First-principles data

monoclinic scandium oxide Sc$_{5}$O$_{6}$ (C2/m) | DFT-r2SCAN | electrical resistivity at 300 K: 21.5 μΩ-cm
cubic CrRh$_{3}$ intermetallic (Pm$\bar{3}$m) | Meep, on r²SCAN | polarization extinction ratio (PER) of the wire grid at 365 nm: 33.5 dB | WGP transmission T (λ = 365 nm): 71 %
monoclinic Ge$_{2}$Te$_{3}$ (C2/c) | HSEsol | calculated E$_{gap}$: 1.41 eV
ZnTi$_{2}$N MAX phase | DFT-r2SCAN | volumetric mass density: 5.59 g/cm3 | decomposition energy (negative if stable): 39 meV per atom | atomisation energy per atom: 5.05 eV/atom | total DOS at the Fermi energy: 0.47 per eV per atom
cubic Nb$_{3}$Pd intermetallic (Pm$\bar{3}$n) | r²SCAN, Reuss's bound at 300 K | r2SCAN Reuss-averaged bulk modulus at 300 K: 190.5 GPa
orthorhombic gadolinium yttrium vanadium oxide GdY$_{3}$V$_{4}$O$_{16}$ (C222), (021) surface | r²SCAN+U | surface formation energy: 0.80 J/m2
cubic barium tungsten oxide Ba$_{3}$WO$_{6}$ (Fm$\bar{3}$m) | HSEsol | calculated E$_{gap}$: 4.10 eV
L21 AlTaNi$_{2}$ | phonons alone in r²SCAN, at 300 K | electron mean free path λ at 300 K (r2SCAN): 2.2 nm
Ca6SnO8 (Fm-3m), temperature: 300, carriers: electrons, doping: 19 | DFT-r2SCAN | longitudinal modulus C$_{L}$ as entered in AMSET: 202 GPa
Li6TlPb3 (P21/m) | G0W0@r²SCAN | G0W0 electron lifetime at 2 eV: 7.5 fs | electron λ$_{inel}$ (2 eV, G₀W₀): 4.9 nm | electron λ$_{inel}$ (5 eV, G₀W₀): 1.1 nm | G0W0 hole lifetime at 2 eV: 4.7 fs | G0W0 hole inelastic mean free path at 2 eV: 2.0 nm
orthorhombic Cu$_{2}$AgPS$_{4}$ (Pmn2$_{1}$), temperature: 300 | DFT-HSE06 | κ$_{ph}$ at 300 K along the most thermally conductive direction, from the BTE at the HSE06 level: 1.18 W/(m K) | orientation-averaged phonon thermal conductivity at 300 K excluding phonon-isotope scattering (BTE with the HSE06 hybrid functional): 1.14 W/(m K) | τ$_{4ph}$⁻¹/τ$_{tot}$⁻¹ for heat-carrying phonons at T = 300 K (HSE06, Boltzmann equation): 22.5 % | MFP below which phonons contribute 50% of κ$_{lat}$ at 300 K (HSE06, BTE): 67.7 nm | HSE06 lattice thermal conductivity in the a direction at 300 K from the phonon BTE: 1.18 W/(m K) | HSE06 phonon thermal conductivity in the b direction at 300 K from Boltzmann transport theory: 1.07 W/(m K)
Sc2Al (P63/mmc) | DFT-r2SCAN | calculated E$_{gap}$: 0.00 eV